Computed values

formula  space group  case  functional  remark  result
W2IrRh  P4/mmm, No. 123  -  PBEsol  -  B0 344 GPa
Hf2Mn3Ga  R-3m, No. 166  (0001) plane strained biaxially by +1%, remaining dimensions unchanged  HSE06  -  calculated energy gap 0.00 eV
CuPtCd4  P4/mmm  -  PET-OMAD-S (machine-learned potential)  -  atomic volume 20.4 Å³/atom
HgTl  Pm-3m, No. 221  -  LDA (VWN)  -  density of electronic states g(E) within roughly 0.2 eV on either side of the Fermi level 0.498 states/eV per atom; average band velocity magnitude at EF 11.51 10⁵ m/s
ordered YAgZn0.5Hg0.5Ga2  C222, No. 21  -  HSE06  -  density of electronic states g(E) within roughly 0.2 eV on either side of the Fermi level 0.290 states/eV per atom
HfZrPtSe6  P3m1  +1.12% shear strain between [11-20] and [1-100]  vdW-DF-cx  doubtful: the gap is so narrow that the bands may be crossed or inverted  calculated energy gap 0.06 eV
Ag2ZnGeSe2S2  C2, No. 5  -  PET-OMAD-S (machine-learned potential)  -  GH 19.45 GPa; modulus of elasticity (Hill average) 52.73 GPa; Γ-point frequency of the computational cell's topmost phonon branch 350.3 cm-1; enthalpy of mixing ΔH_mix from the I-42m end members Ag2ZnGeS4 and Ag2ZnGeSe4 1.752 meV atom⁻¹; Poisson's ratio (Voigt–Reuss–Hill average) 0.356; vL (polycrystal) 4.038 km/s
YInGa2N4  I-4  -3.6% biaxial strain in the (001) plane, other dimensions held  PBEsol  -  frequency of the lowest Γ-point optical mode (negative values denote imaginary frequencies) 136.5 cm-1; mean high-frequency relative permittivity 6.727; long-wavelength index of refraction (isotropic average) 2.594; ne − no -0.034